PET-OMat-S (machine-learned potential) gives Li2CuBi in F-43m a formation energy per atom of -0.27 eV per atom.
MACE-MPA-0 (machine-learned potential) predicts that ordered Rb0.5K0.5SbS2 in #5 has a formation energy per atom of -0.74 eV per atom.
r2SCAN+D3(BJ)+SOC gives ScZr2ZnN in P4/mmm a formation energy per atom of -1.02 eV per atom.
PBEsol+D3(BJ) predicts that AsSeBr in #186 has a formation energy per atom of -0.42 eV per atom.
HSE06 hybrid DFT predicts that GaBNP in #26 (remark: doubtful: it includes the strain energy of another functional's geometry) has a formation energy per atom of -0.35 eV per atom.
HSE06 hybrid DFT predicts that K2ScRuO6 in Amm2 (remark: doubtful: it includes the strain energy of another functional's geometry) has a formation energy per atom of -1.57 eV per atom.
RPA@r2SCAN gives SnRuGe in F-43m a formation energy per atom of 0.06 eV per atom.
HSE06 hybrid DFT gives HfCu in Pmma a formation energy per atom of -0.01 eV per atom.
DFT-LDA gives LaInAlSn in #47 a formation energy per atom of -0.50 eV per atom.
HSE06 hybrid DFT predicts that TaRu3 in #221 (remark: doubtful: it includes the strain energy of another functional's geometry) has a formation energy per atom of -0.25 eV per atom.
BEEF-vdW predicts that ZrSe2Br2 in C2/m has a formation energy per atom of -1.23 eV per atom.
r2SCAN meta-GGA gives ordered Zr1.5Ti0.5Pd in #38 a formation energy per atom of -0.47 eV per atom.
HSE06 hybrid DFT gives Ca2LaFeO6 in Fm-3m (remark: not the ground state) a formation energy per atom of -2.20 eV per atom.
r2SCAN+D3(BJ) gives Y3Cu3SiGe2 in #189 a formation energy per atom of -0.71 eV per atom.
PET-OMAD-S (machine-learned potential) gives AgCuAl2S4 in #121 a formation energy per atom of -0.77 eV per atom.
SevenNet-0 (machine-learned potential) predicts that KGeO6I in #149 has a formation energy per atom of -1.13 eV per atom.
r2SCAN meta-GGA gives GaAl6BN8 in F-43m a formation energy per atom of -1.35 eV per atom.
OFR2 predicts that SrMgCd5 in I-4m2 (remark: doubtful: it includes the strain energy of another functional's geometry) has a formation energy per atom of -0.23 eV per atom.
PET-OMat-S (machine-learned potential) predicts that CoRhAs2 in #31 has a formation energy per atom of -0.34 eV per atom.
DFT (PBEsol) gives TaVC2 in #59 a formation energy per atom of -0.57 eV per atom.
r2SCAN meta-GGA gives BeCd2O3 in #44 a formation energy per atom of -1.64 eV per atom.
r2SCAN meta-GGA gives BaAuCu in #187 a formation energy per atom of -0.47 eV per atom.
r2SCAN meta-GGA gives MgHfIrAl in #216 a formation energy per atom of -0.59 eV per atom.
PET-MAD-S 1.6 (machine-learned potential) predicts that Mg3Pd4In2 in #164 has a formation energy per atom of -0.63 eV per atom.
HSE06 hybrid DFT gives GdMnCo4 in #216 (remark: not the ground state) a formation energy per atom of -0.09 eV per atom.
DFT-LDA predicts that BaHfAs2O8 in C2/m (remark: doubtful: it includes the strain energy of another functional's geometry) has a formation energy per atom of -2.44 eV per atom.
HSE06 hybrid DFT predicts that Hf2CSe in #194 (remark: doubtful: it includes the strain energy of another functional's geometry) has a formation energy per atom of -1.31 eV per atom.
vdW-DF-cx gives La2Ir2Ag in #71 (remark: doubtful: it includes the strain energy of another functional's geometry) a formation energy per atom of -0.50 eV per atom.
r2SCAN meta-GGA gives Ba6In2ON in #225 a formation energy per atom of -0.97 eV per atom.
HSE06 hybrid DFT gives VMoTaO6 in #102 (remark: not the ground state; doubtful: it includes the strain energy of another functional's geometry) a formation energy per atom of -2.54 eV per atom.
WC gives K2H2SSe in #6 (remark: doubtful: it includes the strain energy of another functional's geometry) a formation energy per atom of -0.73 eV per atom.
HSE06 hybrid DFT predicts that Mg3CuAg2 in #123 has a formation energy per atom of -0.18 eV per atom.